{"formula": "orthorhombic Hf4SiN2", "sg": "Cmcm, orthorhombic", "case": "neutral native Hf interstitial (Hf_i), vs. pure elements, 42 atoms/cell", "xc": "hybrid DFT (HSE06)", "remark": "doubtful: it includes the strain energy of another functional's geometry", "formation energy [eV]": 8.2}
{"formula": "Co2Ag", "sg": "P-3m1", "case": "(10-10) surface, 4.5 Å film", "xc": "DFT (r2SCAN)", "net magnetic moment [μB per atom]": 1.3}